With r²SCAN, we obtain for rhombohedral In3Ca4 (space group R-3m) a Ca 3d partial density of states at the Fermi level per eV per Ca atom of 0.24, an In 5s partial density of states at the Fermi level per eV per In atom of 0.045 and an In 5p partial density of states at the Fermi level per eV per In atom of 0.60.
Calculations on Ba2Pd4GaSn (space group P-3m1) with r²SCAN yield a worst-axis ρ0λ of 252 ×10⁻¹⁶ Ω m².
Calculations on tetragonal BeNaAsO4 (space group I-4) with r²SCAN yield an ab-plane effective electron mass of 0.55 m_e and a me* along c of 0.50 m_e.
With r²SCAN, we obtain for monoclinic CdGeP2O8 (space group C2/m) a me* (10° from [101]) of 0.40 m_e, an electron mass parallel to the b-axis of 0.42 m_e and a me* (2° from [10−1]) of 0.47 m_e.
With r²SCAN, we obtain for orthorhombic AuCu3Y2 (space group Fmmm) a ħω_p (intraband, unscreened) of 4.95 eV, a minimum principal-axis bare plasma energy ħω_p,min of 4.04 eV, a lowest plasmon excitation energy of 12.03 eV, a plasmonic FOM (−Re ε/Im ε) at 633 nm of 1.5, a solar absorptivity of the opaque material of 30 % and a visible transmittance T_vis at a film thickness of 10 nm of 49 %.
With r²SCAN, we obtain for cubic ZnCu2Zr3 (space group Fd-3m) an EFG Vzz (Zr) of -7.58 ×10²¹ V/m², an EFG asymmetry (Zr) of 0.73, a magnitude of the Zr quadrupole coupling constant of 32.3 MHz, a highest NQR transition frequency for Zr of 8.92 MHz, an EFG Vzz (Cu) of 0.09 ×10²¹ V/m² and an EFG asymmetry (Cu) of 0.00.
Calculations on orthorhombic Au3Er (space group Pmmn) with r²SCAN yield a formation energy per atom of -0.8 eV/atom.
With r²SCAN, we obtain for orthorhombic Al14GaMg (space group Amm2) a width of the hyperbolic region of 0.00 eV and an average interband ε₂ between 800 and 2500 nm of 99.